Calculated properties

| Crystal | Symmetry | Case | Theory | Formation energy [eV] |
|---|---|---|---|---|
| V8Zn | #139 | neutral vacancy on the vanadium sublattice (v_{V}) (next to 13 V and 1 Zn), 27-atom cell, Zn-rich | MACE-MPA-0 (machine-learned potential) | 2.64 |